First-principles data

hydroxylated (-111) face of monoclinic-phase HfO2 with singly coordinated OH at 2.3 nm⁻² and bridging OH at 2.3 nm⁻², band of the symmetric In-C stretch of CH3 bonded to In (one mode per cell) at the reacting site after the step O-H* + InMe3 → O-InMe2* + CH4, computational cell 1.3 nm² in area; rev-vdW-DF2 (remark: the product may have lower forms); mean internuclear distance r of the bonds taking part in the stretch: 2.167 angstrom